[PBEsol (partly with r²SCAN force constants) + T-matrix and Boltzmann transport] 4H-SiC in P63mc, Mn on C's site, 4H polytype, quasi-cubic (k) C site, charge +1, 2 unpaired electrons, Mn relaxed off the site, like an interstitial beside a vacancy, no free-carrier scattering, 1e20 defects/cm³, averaged over directions (remark: the same calculation in r2SCAN missed its lab check on dopants that give free carriers; the defect's scattering is probably a little low; leaves out scattering by the defect's spin or reorientation; from a small supercell, whose images affect the defect strongly): κL (300 K, boundary MFP 20 nm) = 21.2 W/mK, κL (300 K, boundary MFP 100 nm) = 38.9 W/mK, κL (300 K, boundary MFP 1000 nm) = 62.8 W/mK